formula & symmetry & case & method & density of states within about 0.4 eV of the Fermi energy [states/eV per atom] & pair interaction energy E$_{int}$ (negative values indicate attraction) [eV] \\
\hline
monoclinic Ag$_{9}$Cu$_{9}$Al$_{16}$In$_{2}$ & Cm & short dopant–dopant distance & DFT (r2SCAN) & 0.283 & -0.199 \\